DFT results

VNa₆Br₆Cl₂ (Fm3̄m) by r²SCAN+U+rVV10 => density of states effective mass for electrons 2.5 m_e, conduction-band effective DOS at room temperature 9.7e+19 cm^-3, splitting between the lowest CB and the next like-spin CB 0.09 eV, effective mass of a hole (m*_h) 20 m_e, m_dh* 11 m_e, effective density of states at the valence band edge at room temperature 9e+20 cm^-3
ThEuF₆ (Cmme) by HSE06 => theoretical E_gap 3.41 eV